{"formula": "reduced-density amorphous InGaZnO4 (ρ = 5.24 g cm⁻³)", "case": "O atom (bonded to 2 Ga and 1 Zn at 1.83 to 1.95 Å), pristine structure from quench run 3", "xc": "LAK on r²SCAN geometries", "remark": "such values missed their lab check; a learned potential made the glass", "¹⁷O quadrupolar coupling constant C_Q [MHz]": 3.51}